baddeleyite (ZrO2), native O interstitial (O_i), charge +1, spin 1/2, about C1 symmetry, nucleus: Zr with 8 O at 2.07 to 2.59 Å, 2.59 Å from the atom with the most spin
functional: DD-PBE0 on HSE06 geometries
remark: this charge is never the stable one; the isotropic part is numerically unsure by about 3 MHz; the isotropic part lacks core polarization
isotropic hyperfine parameter a for zirconium-91: 2.83 MHz

hafnium zirconium oxide HfZrO4 in Pc, native O interstitial (O_i), polar orthorhombic phase, Hf and Zr in alternate (001) planes, charge -1, spin 1/2, about C1 symmetry, nucleus: Zr with 8 O at 2.07 to 2.51 Å, 2.11 Å from the atom with the most spin
functional: PBEsol on HSE06 geometries
remark: this charge is never the stable one; the isotropic part is numerically unsure by about 3 MHz; the isotropic part lacks core polarization
isotropic hyperfine parameter a for zirconium-91: 12.1 MHz